First-principles data

Ti₄CN₃ [Pmmm] was studied in HSE (remark: without LO-TO splitting), where its ω_max(Γ) equals 676 1/cm.

Within MACE-MPA-0 (machine-learned potential), Zr₆InGa₂N₃ [C2/m] (remark: without LO-TO splitting) is found to have an ω_max(Γ) of 416 1/cm.